Computed values

InS (space group C2/m), under +1% of biaxial strain in the (001) plane
functional: B3LYP
calculated maximum gap around the Fermi energy: 1.553 eV
calculated energy of the lowest unoccupied state relative to the highest occupied state: 1.553 eV
expt.: unstrained InS (orthorhombic, Pnnm): band gap 1.9 eV